Calculated properties

[hybrid DFT (HSE06)] 4H-SiC [P63mc], H on C's site, 4H polytype, quasi-cubic (k) C site, charge -1, H relaxed off the site (remark: from a small supercell, whose images affect the defect strongly; rough, as an atom is too loosely held to be harmonic): stretching constant k(H–Si) for the nearest Si among atoms neighboring H or its starting site = 9.8 eV/Å², spring constant for stretching between hydrogen and the 2nd closest silicon atom adjacent to it or to its initial position = 1.8 eV/Å², H–Si bond-stretching force constant (3rd closest Si atom among the neighbours of H and of its original site) = 1.0 eV/Å², stretching constant k(H–C) for the nearest C among atoms neighboring H or its starting site = 2.4 eV/Å², H–Si bond-stretching force constant (4th closest Si atom among the neighbours of H and of its original site) = 0.7 eV/Å²
[DFT (r2SCAN)] diamond (C), H at an interstitial site complexed with interstitial C, charge 0, Cs symmetry, local vibrational mode: the 6th highest of 7, an asymmetric C-C-C stretch: wave number within the harmonic approximation = 1487 cm⁻¹, harmonic frequency with ¹³C substituted for ¹²C at the defect C atom = 1460 cm⁻¹
[DFT (r2SCAN)] NbC [Fm-3m], dissolved Ga, rich limits set by the pure elements or spontaneous vacancies, ignoring other compounds (remark: this method missed its lab check; this route is in doubt): equilibrium activation energy Q for diffusion via Nb vacancies in the Nb-rich limit, measured from its lowest-energy site = 7.30 eV, Q (V_C mechanism, equilibrium, Nb-rich, from the most stable site) = 3.72 eV, Q (V_Nb mechanism, equilibrium, C-rich, from the most stable site) = 7.24 eV, equilibrium activation energy Q for diffusion via C vacancies in the C-rich limit, measured from its lowest-energy site = 3.90 eV
[LAK on r2SCAN geometries] amorphous mixed oxide of indium, gallium and zinc in the atomic proportions 1:4:1, O atom (bonded to 1 In, 1 Ga and 1 Zn; 2.97 Å from the defect) at an O vacancy holding two H (charge 0; as two H on metals; the missing O was bonded to 1 In, 1 Ga and 2 Zn; nearest metals Zn at 1.9 Å, Zn at 2.0 Å, In at 2.2 Å, Ga at 2.3 Å and Ga at 3.6 Å) (remark: such values missed their lab check; a learned potential made the glass; includes a lasting rearrangement of the glass): ¹⁷O quadrupole coupling C_Q (eQV_zz/h) = 5.06 MHz
[r2SCAN+rVV10] silanol-terminated SiO2(101) in the α-cristobalite structure, αOH = 4.9 OH/nm² (single silanols only), reaction O-Cu(acac)* + H2O → O-Cu(OH)* + Hacac (co-reactant's ligand exchange; following O-H* + Cu(acac)2 → O-Cu(acac)* + Hacac; the grafted Cu is bonded to one O of the surface), 1.63 nm² cell (remark: the saddle may be that of another motion): transition-state interatomic distance of the Cu–O bond made in the reaction = 1.82 Å, distance between H and O at the transition state, the shorter of two bonds the reaction forms = 0.97 Å, TS bond distance H-O, longer of the two bonds formed in the reaction = 1.01 Å, R(O-H) in the transition-state geometry, shorter of the two bonds broken = 1.54 Å, transition-state interatomic distance of the O–H bond broken in the reaction, larger of two values = 2.30 Å, R(Cu-O) in the transition-state geometry, shorter of the two bonds broken = 1.91 Å
[RPBE on rescaled r2SCAN geometries] CoSi2 [Fm-3m], P trapped at a vacancy of Si, P next to 4 Co and 6 Si, including the vacancy's formation, P taken from P2 gas, removed Si referred to the pure element (remark: not checked against measurements): E_sol (no ZPE) = -0.55 eV, impurity solution energy after r2SCAN zero-point correction = -0.52 eV
[ωB97M-V/SMD//B3LYP-D4 with no outer waters] aqueous conversion of [Pd(C2H7NO)2]²⁺ (square planar, singlet, ligand bound by 2 alcohol OH and 2 amine N, protonated at coordinated alcohol O ×2) to [Pd(C2H7NO)2(H2O)2]²⁺ (square planar, singlet, ligand bound by 2 amine N, protonated at alcohol O ×2), balanced by liquid water; ligand, in any protonation state: ethanolamine (remark: not checked against measurements): standard Gibbs energy change at 25 °C = 20.8 kJ/mol
[r2SCAN on HSE06 geometries] monoclinic HfO2 [P2_1/c, No. 14], interstitial O complexed with W on the Hf site, charge -1, spin 1/2, about C1 symmetry, nucleus: O with 1 W at 1.99 Å and 2 Hf at 2.07 to 2.14 Å, 1.99 Å from the atom with the most spin: ¹⁷O CQ = -3.24 MHz, net spin within the atom's Voronoi cell = 0.048 electrons